{"formula": "monoclinic HfO2", "sg": "P21/c", "case": "W–Sn complex (W_Hf–Sn_Hf), charge -2, spin 1, about C1 symmetry, nucleus: Hf with 7 O at 2.04 to 2.24 Å, 3.39 Å from the atom with the most spin", "xc": "r2SCAN on HSE06 geometries", "remark": "hardly checked against measurements for such a metal; the isotropic part lacks core polarization", "Hf-177 isotropic HFCC [MHz]": 8.80, "¹⁷⁷Hf anisotropic hyperfine parameter b (A∥ = a + 2b) [MHz]": 0.22}